Computed values

Formula & Space group & Theory & Result \\
\hline
ordered KI$_{0.5}$Br$_{0.5}$ & Pmmn & r²SCAN & r2SCAN-calculated gap in the absence of spin-orbit effects 4.57 eV \\
PaU$_3$S$_4$ & R-3m & r²SCAN & nearest-neighbour bond length d(Pa–S) 2.78 Å; nearest-neighbour bond length d(U–S) 2.78 Å \\
Pt$_5$Cu$_2$Ga & Pbam & r²SCAN & average Bader volume per Pt atom 16.7 Å^3; average Bader volume per Cu atom 10.0 Å^3; average Bader volume per Ga atom 10.0 Å^3 \\
ThTl$_4$Po$_4$ & C2/m & r²SCAN+rVV10 & average partial charge on thorium by Bader partitioning 1.91 e; average partial charge on thallium by Bader partitioning 0.35 e; average partial charge on polonium by Bader partitioning -0.83 e \\
AgNiPtO4 & Imma & r²SCAN+U & calculated E$_{gap}$ with SO coupling 0.00 eV \\
K$_2$CrF$_5$ & C2/c & r²SCAN+U shifted to the HSE06 gap & refractive index along the c axis at 589 nm 1.45; index of refraction for 589 nm light polarized perpendicular to the bc-plane 1.47; refractive index n along [010] at λ = 589 nm 1.47 \\
C$_{16}$H$_{18}$Br$_2$N$_2$NiO$_2$S$_4$ & P-1 & r²SCAN+rVV10 & enthalpy of formation -0.11 eV per atom \\
GeSiON$_2$ & Cm & r²SCAN & n(Ge 4s) per atom summed over filled states 0.7; Ge 4s-band center vs. VBM (occupied states) -9.40 eV; n(Ge 4p) per atom summed over filled states 1.1; Ge 4p-band center vs. VBM (occupied states) -4.50 eV; n(Si 3p) per atom summed over filled states 1.0; Si 3p-band center vs. VBM (occupied states) -4.96 eV \\
Ti2VGa & P42/mmc & r²SCAN & magnetic moment per atom 0.00 Bohr magnetons per atom \\
Ti$_4$CN$_3$ & P2/c & r²SCAN & density of states at the Fermi energy 0.32 per eV per atom \\
In$_2$Sn$_2$S$_5$ & C2/m & r²SCAN+rVV10 shifted to the HSE06 gap & calculated blueshift of the absorption onset from the bandgap 0.07 eV; direct optical absorption onset E$_{onset}$ at 10 μm⁻¹ 1.96 eV; 589 nm absorption coefficient due to k-conserving transitions 11 per μm; ideal solar cell efficiency for a 0.5 μm thick absorber with direct absorption only 17.6 % \\
TlCeCdBr6 & P-31c & r²SCAN+U & average Bader volume per Tl atom 34.7 Å^3; average Bader volume per Ce atom 21.2 Å^3; average Bader volume per Cd atom 17.3 Å^3; average Bader volume per Br atom 42.0 Å^3 \\
LaNi$_2$Cu$_3$ & P6/mmm & r²SCAN & unscreened intraband plasma energy 3.79 eV; lowest principal unscreened plasma frequency 3.56 eV; −Re(ε)/Im(ε) at a wavelength of 633 nm 0.38; α$_s$ (opaque sample) 34 %; VLT (10 nm film) 25 %; width of the hyperbolic region 0.00 eV \\
C16H10I2O2 & C2/c & r²SCAN+rVV10 & O-site V$_{zz}$ -17.7 ×10²¹ V/m²; EFG asymmetry parameter η at the O site 0.29; modulus of the oxygen nuclear quadrupole coupling e²Qq/h 11.0 MHz; highest zero-field quadrupole resonance frequency of the O nuclei 3.24 MHz; I-site V$_{zz}$ 116 ×10²¹ V/m²; EFG asymmetry parameter η at the I site 0.09 \\
LiAcPd2Ge2 & P-3m1 & r²SCAN & Li-site V$_{zz}$ 0.14 ×10²¹ V/m²; EFG asymmetry parameter η at the Li site 0.00; modulus of the lithium nuclear quadrupole coupling e²Qq/h 0.134 MHz; highest zero-field quadrupole resonance frequency of the Li nuclei 0.067 MHz; Ac-site V$_{zz}$ -0.45 ×10²¹ V/m²; EFG asymmetry parameter η at the Ac site 0.00 \\
RaGa$_2$O$_4$ & P6$_3$22 & r²SCAN & electron effective mass for density of states calculations 0.34 m0; CB effective density of states at room temperature 5e+18 cm⁻³; energy of the next conduction band above the lowest one 1.86 eV; m$_h$* 7.9 m0; valence-band density-of-states effective mass 12 m0; valence-band effective DOS at room temperature 1.1e+21 cm⁻³ \\
Sc$_3$Mg$_2$Ir & Cmmm & r²SCAN & unscreened intraband plasma energy 2.45 eV; lowest principal unscreened plasma frequency 2.10 eV; first (lowest) plasmon energy 12.77 eV; −Re(ε)/Im(ε) at a wavelength of 633 nm 0.22; α$_s$ (opaque sample) 44 %; VLT (10 nm film) 29 % \\
BaPdCu$_5$P$_2$ & P4/mmm & r²SCAN & average interband contribution to Im(ε) in the 800–2500 nm range 17 \\
LaCuSnSe$_3$ & P2$_1$/m & r²SCAN+rVV10 & modulus of the copper nuclear quadrupole coupling e²Qq/h 10.0 MHz; highest zero-field quadrupole resonance frequency of the Cu nuclei 5.28 MHz; Sn-site V$_{zz}$ -8.47 ×10²¹ V/m²; EFG asymmetry parameter η at the Sn site 0.01 \\
Ni2PtSi & Fmmm & r²SCAN & real part of the dielectric constant at a wavelength of 633 nm -4.6; imaginary part of the dielectric function at 633 nm 29 \\
orthorhombic Bi2Se3 & Pnma & r²SCAN + spin-orbit coupling & SOC-induced valence-band spin splitting 0.00 meV; linear spin-splitting coefficient for holes 0.00 eV Å; spin-splitting energy ΔE (CB) 0.00 meV; conduction-band spin-splitting coefficient α 0.00 eV Å \\
Sc2AuAl & P4/mmm & r²SCAN & nearest-neighbour bond length d(Sc–Au) 2.91 Å; nearest-neighbour bond length d(Sc–Al) 2.97 Å \\
YMgAl$_4$ & Immm & r²SCAN & interband contribution to ε$_2$ at 3 eV 20; interband contribution to ε$_2$ at 5 eV 5.3 \\
HfNiSb & F-43m & r²SCAN & CIELAB lightness 68; a* value -1; yellowness (b*) -7; CIELAB chroma C* 7 \\